First-principles data

Formula & Symmetry & System & Functional & Cell volume per atom [Å³/atom] \\
\hline
Ge3Si & P3m1 & +2.4% uniaxial strain along [11-20] & DFT (PBEsol) & 22.5 \\